| Formula | Space group | Case | Functional | Calculated band-gap energy [eV] |
|---|---|---|---|---|
| C₂H₆N₁₀O₂ | P1̄, triclinic | under 3 GPa pressure | r2SCAN+D3(BJ) | 3.33 |
| Al₅TiW₂ | P4/mmm, tetragonal | +1% uniaxial deformation along [110], cell otherwise fixed | HSE06 | 0.00 |
| C₅₆H₆₂Si₂ | P1̄, triclinic | - | SCAN+rVV10 | 1.41 |
| MgNOY | Pca2₁, orthorhombic | cell parameters taken from MgLaNO | HSE06 | 3.20 |
| WMn3Te8 | R-3m | - | N12-SX | 0.00 |
| Ca2ScBiO6 | Fm-3m | - | HSE06 | 4.18 |
| F₆HfInNa | P312, trigonal | +3% (101̄0) biaxial strain | r2SCAN | 4.73 |
| Mg2CdBr6 | C2/m | - | TASK | 5.20 |